DFT results

Crystal; Symmetry; Method; Formation energy [eV/atom]
arsenopyrite-type RhP2; P21/c; r²SCAN; -0.74
cubic ZrCu2Zn; Fm-3m, #225; r²SCAN; -0.25